- InSbSe3 (R3m, No. 160): MACE-MPA-0+D3(BJ) (machine-learned potential) volume 25.5 Å3/atom